- HfV₂WN₂ [P4mm, No. 99]: LDA electronic DOS in a window of about ±0.4 eV centered on the Fermi energy 0.556 states/eV per atom